Simulation summary

orthorhombic SbAsO₃ (Pbca) was studied in r²SCAN, on the structure from HSE06+D3, of the electrons alone, at long wavelengths, where its n_r2SCAN equals 2.068 and its r²SCAN-calculated refractive index anisotropy Δn equals 0.208. Within r2SCAN meta-GGA, monoclinic ZrTaN₃ (C2/m) is found to have a V/N of 13.3 Å³/atom. Ca2Yb2Sb2Te (P212121) was studied in r²SCAN+rVV10, where its V/N equals 29.2 Å³/atom. Within HSE06 hybrid DFT, orthorhombic antimony trifluoride (Ama2) is found to have a theoretical lowest direct bandgap of 6.35 eV. rock-salt manganese(II) oxide was studied in derived from harmonic phonons (r²SCAN+U, with PBE+U's Born charges), where its harmonic volumetric heat capacity at 298 K (r2SCAN+U) equals 3.25 MJ/(m³·K). Na5Li4Ta3S12 (I-42m) was studied in r2SCAN meta-GGA, where its theoretical lowest direct bandgap equals 3.25 eV. Within at 0 K, r²SCAN+rVV10, ferroelectric lithium niobate (R3c) is found to have a maximum r_ij^S of 26.48 pm/V, a constant-strain EO figure of merit n³r in the most favorable direction of 282.3 pm/V and a max. n³r^S/ε (ε parallel to the field) of 11.07 pm/V. trigonal K₂MgSnI₆ (P312) was studied in r²SCAN+rVV10, where its formation energy per atom equals -1.15 eV per atom. Within r2SCAN meta-GGA, orthorhombic BaNiPbSn₃ (Cmcm) is found to have a r.m.s. velocity on the Fermi surface of 5.97 10⁵ m/s and a plasma frequency anisotropy ω_p,max/ω_p,min of 1.15. Within r²SCAN with independent particles and HSE06's gap, where absorption reaches 1 per μm, trigonal NaMg₄AlP₄ (P3̄m1) (gap: HSE06, wavelength: 589, thickness: 500) (remark: 1.22 eV above the gap) is found to have a photon energy at which the absorption coefficient reaches 1 μm⁻¹ of 2.41 eV. Within HSE06 hybrid DFT, monoclinic K₄Li₃Be₃(BF₄)F₁₂ (Cc) is found to have a theoretical band gap E_g of 9.07 eV. Within r2SCAN meta-GGA, tetragonal AgAlSiTe₄ (I4̄) is found to have an ε_∞ (r2SCAN) of 8.69. cubic Tl₂Pb₂O₃ (I2₁3) was studied in r2SCAN meta-GGA, where its density ρ equals 7.30 g/cc, its energy above the lowest-energy combination of other phases equals 45 meV/atom and its cohesive energy of the solid equals 3.57 eV per atom. monoclinic Rb₂Nb₂OSe₅ (P2₁) was studied in r2SCAN meta-GGA, where its high-frequency relative permittivity equals 5.73. orthorhombic VO₂(ClO₂) (Cmc2₁) was studied in r²SCAN+rVV10, where its total magnetic moment per atom equals 0.00 μ_B/atom. Within r2SCAN meta-GGA, orthorhombic AlGeO(BO₃) (Pnma) (temperature: 300) is found to have a r2SCAN Boltzmann-transport lattice thermal conductivity κ_l along the best-conducting direction at 300 K of 17.70 W m⁻¹ K⁻¹, a directionally averaged lattice thermal conductivity κ_l at 300 K for a monoisotopic composition (Peierls–Boltzmann equation, r2SCAN) of 11.91 W m⁻¹ K⁻¹, a 4-phonon to total scattering rate ratio for heat-carrying modes (phonon BTE, r2SCAN, 300 K) of 3 % and a phonon mean free path at 50% cumulative lattice thermal conductivity at 300 K (BTE, r2SCAN) of 65.9 nm.